Simulation summary

Zr2Ni3P4 (space group P-4m2) | r2SCAN | crystallographic density Dx: 6.41 g/cc | energy relative to competing phases: 83 meV per atom | cohesion energy: 5.26 eV/atom | density of states at the Fermi level: 0.24 per eV per atom
Sr3Cu2Sc2O5S2 (space group I4/mmm) | r2SCAN | crystallographic density Dx: 4.83 g/cc | energy relative to competing phases: 46 meV per atom | cohesion energy: 5.61 eV/atom
In2AlAsSe3 (space group Cm), (31-1) surface | r2SCAN+rVV10 | surface formation energy: 0.57 J/m2
(100) Pt2Bi3Sb surface (space group P21) | r2SCAN+rVV10 | surface formation energy: 0.81 J/m2